Ge on Al's site next to a vacancy of Al in alpha-Al2O3 (R-3c) (charge +1, spin 3/2, about C3 symmetry, nucleus: Al with 6 O at 1.79 to 2.04 Å, 1.94 Å from the atom with the most spin, mean of 3 alike) was studied in DD-PBE0 on HSE06 geometries (remark: a state with opposed spins is lower; the ground state is unsure; the isotropic part lacks core polarization), where its isotropic hyperfine parameter a for ²⁷Al equals -5.61 MHz and its axial part b of the aluminum-27 hyperfine interaction (A∥ = A_iso + 2b) equals 0.49 MHz.
Within hybrid DFT (HSE06), a vacancy of N in wurtzite AlN (P63mc) (charge +2, spin 1/2, about C3v symmetry, nucleus: Al with 3 N at 1.83 to 1.84 Å, with the most spin, mean of 3 alike) (remark: the isotropic part lacks core polarization) is found to have an isotropic hyperfine parameter a for ²⁷Al of 44.9 MHz and an axial part b of the aluminum-27 hyperfine interaction (A∥ = A_iso + 2b) of 11.6 MHz.